Computed values

MACE-MPA-0 (machine-learned potential) gives a neutral Cl vacancy in monoclinic KO3Cl (space group P2_1/m) (pure-element reservoirs, 40-atom supercell) a formation energy of 1.7 eV.

MACE-MPA-0 (machine-learned potential) predicts that a neutral Pt vacancy (site 1 of 2) in hexagonal IrRhPt6 (space group P-6m2) (pure-element reservoirs, 24-atom supercell) has a formation energy of 0.9 eV.

r²SCAN predicts that a neutral Li interstitial in tetragonal ZrOS (pure-element reservoirs, 24-atom supercell) has a formation energy of 1.7 eV.

LDA gives a neutral Ga interstitial in Sc2InGaO6 (space group R3) (40-atom cell, from the pure elements) (remark: doubtful: it includes the strain energy of another functional's geometry) a formation energy of 4.8 eV.

AM05 predicts that a neutral Hf-on-Ti antisite defect in tetragonal Hf2ZrTiO8 (space group I-4) (pure-element reservoirs, 48-atom supercell) (remark: doubtful: it includes the strain energy of another functional's geometry) has a formation energy of -1.1 eV.

r²SCAN gives a neutral Cu vacancy in tetragonal AgCuIn4 (space group I422) (pure-element reservoirs, 24-atom supercell) a formation energy of 0.2 eV.

optB88-vdW gives a neutral W-on-Te antisite defect (site 4 of 4) in monoclinic W3MoSe4Te4 (space group Pm) (pure-element reservoirs, 24-atom supercell) (remark: doubtful: it includes the strain energy of another functional's geometry) a formation energy of 4.0 eV.

GGA-PBEsol gives a neutral In-on-Al antisite (next to 2 As, 2 P and 2 Sb) in Al3InPAs2Sb (space group Amm2) (32-atom cell, from the pure elements) a formation energy of 0.8 eV.

GGA-PBEsol predicts that a neutral S vacancy in trigonal NbMoSSe3 (space group P3m1) (pure-element reservoirs, 24-atom supercell) (remark: doubtful: it includes the strain energy of another functional's geometry) has a formation energy of 2.9 eV.

PBE+D3(BJ) predicts that a neutral Se vacancy (next to 3 W) in trigonal WMoS2Se2 (space group P3m1) (pure-element reservoirs, 24-atom supercell) has a formation energy of 3.0 eV.

GGA-PBE gives a neutral Hf-on-Ti antisite (site 2 of 2) in HfZrTi2O8 (space group Pmm2) (24-atom cell, from the pure elements) (remark: doubtful) a formation energy of -1.2 eV.

LDA predicts that a neutral F interstitial in trigonal ordered MoS1.5Se0.5 (space group P3m1) (pure-element reservoirs, 24-atom supercell) has a formation energy of -1.0 eV.

r²SCAN gives a neutral Si vacancy (site 4 of 4) in orthorhombic ordered Zr0.5Ti0.5Si2 (space group Amm2) (pure-element reservoirs, 54-atom supercell) (remark: doubtful: it includes the strain energy of another functional's geometry) a formation energy of 1.3 eV.

GGA-PBE gives a neutral Ga vacancy in 2H-CuGaO2 (pure-element reservoirs, 32-atom supercell) (remark: doubtful: it includes the strain energy of another functional's geometry) a formation energy of 6.7 eV.

r²SCAN predicts that a neutral Ga vacancy in trigonal Cu2GaAlO4 (space group P-3m1) (pure-element reservoirs, 32-atom supercell) (remark: doubtful: it includes the strain energy of another functional's geometry) has a formation energy of 7.1 eV.

r²SCAN gives a neutral Se-on-S antisite (site 1 of 2) in Cd5S2SeTe2 (space group Cm) (30-atom cell, from the pure elements) a formation energy of 0.0 eV.

MACE-MPA-0 (machine-learned potential) predicts that a neutral Y-on-Nb antisite defect (site 1 of 2) in monoclinic LaYNb2O8 (space group C2) (pure-element reservoirs, 24-atom supercell) has a formation energy of 2.5 eV.

PET-OMat-S (machine-learned potential) gives a neutral Y-on-Ag antisite defect in B2 AgY (in the yttrium-rich limit, using a cell of 32 atoms) a formation energy of 1.0 eV.

SCAN gives a neutral O vacancy (next to 3 Pd) in Mg2Pd3O8 (space group P63mc) (26-atom cell, from the pure elements) (remark: doubtful: it includes the strain energy of another functional's geometry) a formation energy of 2.0 eV.

r²SCAN gives a neutral In-on-Sb antisite defect in tetragonal ordered In0.5Al0.5Sb (space group I-42d) (pure-element reservoirs, 32-atom supercell) (remark: doubtful: it includes the strain energy of another functional's geometry) a formation energy of 1.6 eV.

PBE+D3(BJ) predicts that a neutral Zr vacancy in trigonal HfZrS3Te (space group P3m1) (pure-element reservoirs, 24-atom supercell) has a formation energy of 4.9 eV.

r²SCAN predicts that a neutral S vacancy (site 3 of 3) in trigonal ordered SnS1.5Te0.5 (space group P3m1) (pure-element reservoirs, 24-atom supercell) (remark: doubtful: it includes the strain energy of another functional's geometry) has a formation energy of 1.1 eV.

GGA-PBEsol gives a neutral Ge-on-Si antisite defect (site 2 of 4) in trigonal ordered Si0.5Ge0.5 (space group P3m1) (in the germanium-rich limit, using a cell of 32 atoms) a formation energy of 0.1 eV.

vdW-DF-cx gives a neutral Si vacancy (site 1 of 2) in tetragonal ScSi2TaO8 (space group I-4m2) (pure-element reservoirs, 36-atom supercell) (remark: doubtful: it includes the strain energy of another functional's geometry) a formation energy of 11.5 eV.